DFT results

1. Hf₀.₅Zr₀.₅O₂:Sn (Pca2₁, Sn on 6.25% of cation sites), no applied stress, one quasirandom Hf₁₅Zr₁₅Sn₂O₆₄ supercell, single-domain homogeneous reversal, Pbcm-mediated, O crossing from one side of the cation planes to the other: r2SCAN+rVV10 average anion displacement relative to the cations 0.706 Å, Z* of an anion averaged over its travel -2.04 e
2. bare (110)-oriented molybdenum surface, C atom (bonded to 3 H and C; one of 3 alike) of intact adsorbed tBuCOOH, adsorbed at a surface density of 0.89 × 10¹⁴ per cm²: r2SCAN+rVV10 distance from C to its nearest bonded H neighbour 1.09 Å, C-H bond length (max) 1.10 Å, bond length d(C-C) 1.53 Å, z coordinate relative to the highest non-hydrogen atom of the slab without adsorbate 3.3 Å
3. amorphous InGaZnO4 of low density (4.75 g/cm³), In atom (bonded to 5 O at 2.06 to 2.37 Å), defect-free, quenched sample 6: r²SCAN (remark: such values missed their lab check, which had only other elements; a learned potential made the glass) C_Q(¹¹⁵In) -171 MHz, η (EFG) 0.85
4. monoclinic HfO₂ (space group P2₁/c, monoclinic), H interstitial (Hᵢ), M_tot = 0 μ_B at q = +1, M_tot = 1 μ_B at q = 0, metastable state at q = 0: r²SCAN (remark: one charge is never the lowest (negative U); one charge would lose its carrier to a band; from an extrapolated curve; such values missed their lab check) lattice relaxation energy in charge state 0, starting from the relaxed structure of charge state +1 0.59 eV, Huang–Rhys factor in charge state 0, starting from the geometry of charge state +1 18
5. isolated Cu adatom on 2 ML of pseudomorphic Cu on Co(0001): transition-state theory on r2SCAN+rVV10 with RPBE's prefactor (remark: not checked against measurements; the added element's arrangement is assumed; only a scale, as the barrier is under 3 kT) hopping rate per path in the easiest direction at 25 °C 3.5e+11 s⁻¹, hopping rate per path in the easiest direction at 100 °C 4.8e+11 s⁻¹, hopping rate per path in the easiest direction at 250 °C 6.9e+11 s⁻¹, hopping rate per path in the easiest direction at 400 °C 8.4e+11 s⁻¹
6. a-TiO₂ slab with 4.1 surface OH per nm², bis(ethylcyclopentadienyl)ruthenium adsorbed on a full inhibitor layer of (dimethylamino)trimethylsilane (bound by SiMe3(NMe2) + H* → SiC3H9* + C2H7N; 3.4 per nm²), less one molecule per cell,, A = 1.46 nm² per cell: rev-vdW-DF2//r2SCAN+rVV10 (remark: not checked against measurements; one patch of a glass that a learned potential made) molecular adsorption energy (negative if bound) -0.89 eV
7. Ru(0001), with a quarter layer of O in hcp hollows (2×2), Ru atom (bonded to 8 C) of intact adsorbed RuCpEt(CO)2, coverage 0.99 per nm²: r2SCAN+rVV10 (remark: at best metastable, as a reacted form is lower) distance from Ru to its nearest bonded C neighbour 1.96 Å, Ru-C bond length (max) 2.38 Å, z coordinate relative to the highest non-hydrogen atom of the slab without adsorbate 1.4 Å
8. COS/Si(100)-(2×1)-H (one H bonded to each dimer atom), molecularly adsorbed at 0.85 per nm²: ωB97M-V//r2SCAN+rVV10 (remark: not checked against measurements; at best metastable, as a reacted form is lower in r2SCAN+rVV10) ΔE_ads (negative means binding) -0.24 eV
9. Mg + Br system (two neutral atoms in free space), lowest-lying state found, classical elastic scattering, repulsive part of the interaction, vs. relative kinetic energy: scalar-relativistic r2SCAN (remark: not checked against measurements; the basis may hold a barely bound electron too tightly) σMT(E = 300 eV) 1.88 Å², σMT(E = 1000 eV) 0.932 Å², σMT(E = 3000 eV) 0.423 Å²
10. Al(iPr-amd)(CH3) adsorbed on Cu(111), iPr-amd: N,N'-diisopropylacetamidinate: RPBE//rev-vdW-DF2 (remark: the same calculation in rev-vdW-DF2 missed its lab check) formation energy relative to Al(s), CH₄(g), NH₃(g) and H₂(g) 8.23 eV
11. Ti₂N (space group P4₂/mnm, tetragonal), H trapped at a vacancy of Ti, H coordinated by 3 Ti and 1 N: r²SCAN (remark: not checked against measurements) Eb of interstitial H to the vacancy (no ZPE, Eb > 0 for attraction) 0.38 eV, ZPE-corrected binding energy of interstitial hydrogen to the vacancy (positive for attraction) 0.40 eV
12. InAs (F-43m) with Sn on 3.7% of the In sites (6.6×10²⁰ cm⁻³), periodic array of neutral dopants, at the undoped r2SCAN+rVV10 lattice, no spin-orbit coupling: r²SCAN (remark: not checked against measurements; the sampled k-points may miss some valleys) EF − E_CBM of the pure host at equal electron concentration with a homogeneous compensating background charge 1.343 eV
13. diamond-cubic Ge (space group Fd-3m), interstitial Ti: HSE (remark: a lower state may be missing; a charge may not be stable; a further charge may be stable; this method missed its lab check) highest stable defect charge state 2 e
14. α-cristobalite SiO₂(101) with a single-silanol density of 4.9 nm⁻², band of the antisymmetric Ru-C stretch of CH bonded to two C and Ru (mixed with the skeletal bend at CH bonded to two C and Ru; one mode per cell) at the reacting site after the step O-H* + Ru(EtCp)(dmpd) → O-Ru(EtCp)* + Hdmpd (dmpd = 2,4-dimethylpentadienyl), in-plane cell area of 1.6 nm²: GGA-PBEsol (remark: not checked against measurements; the product may have lower forms; rough, from few k-points) per-cell infrared absorption intensity summed over x and y in the surface plane 1.2 km/mol
15. cerium-doped tetragonal-phase ZrO₂ (P42/nmc), doping level 25% of cation sites, cell and ions relaxed to zero stress, single Zr₂₄Ce₈O₆₄ SQS cell: r2SCAN+rVV10 volumetric mass density 6.387 g/cm3, effective polar-mode frequency 218 cm⁻¹
16. fluorinated hexagonal wurtzite (P6_3mc) ZnO(101̄0) with 11.9 F/nm², reaction Zn* + F* + Htfac(g) → Zn(tfac)* + HF(g) (tfac = trifluoroacetylacetonate) at a top Zn atom (originally bonded to 4 F and 1 O), surface area of 1.34 nm² per cell: rev-vdW-DF2//r2SCAN+rVV10 (remark: not checked against measurements; the surface is metastable, as it has a lower form) ΔE_uptake of the ligand -0.17 eV